First-principles data

We ran r²SCAN on the (301) surface of Er3TlS (Pnma) and found that its γ_surf is 1.09 J/m2.
When the (11-26) surface of NaTaO3 (R-3c) is calculated with r²SCAN, the γ_surf is 1.26 J/m2.
When the (112̄1) surface of hexagonal Ta₅N₆ (P6₃/mcm) is calculated with PBEsol, the γ_surf is 2.48 J/m2.
We ran r²SCAN on the (112) surface of Tc3Co4Ge (I4/mmm) and found that its γ_surf is 2.37 J/m2.
When the (101) surface of monoclinic Ca₂Au₇Al₃ (P2/m) is calculated with r²SCAN, the γ_surf is 0.97 J/m2.
We ran r²SCAN on the (001) surface of BaMg4Ag (Pmma) and found that its γ_surf is 0.53 J/m2.
When the (111) surface of monoclinic Lu₂Mo₄O₁₅ (P2₁/c) is calculated with r²SCAN, the γ_surf is 0.54 J/m2.
We ran r²SCAN on the (001) surface of stannite Cu2HgGeS4 (I-42m) (remark: may be polar) and found that its γ_surf is 0.96 J/m2.
We ran r²SCAN on the (100) surface of tetragonal Ga₂AlAs₃ (I4̄m2) and found that its γ_surf is 0.77 J/m2.
We ran r²SCAN on the (041) surface of orthorhombic Fe₅Pt (Cmmm) and found that its γ_surf is 2.45 J/m2.
We ran r²SCAN on the (101) surface of tetragonal Cu₂BeSiTe₄ (I4̄2m) and found that its γ_surf is 0.39 J/m2.
When the (111) surface of monoclinic ordered Hf₁.₅Zr₀.₅N (Pm) is calculated with r²SCAN, the γ_surf is 2.15 J/m2.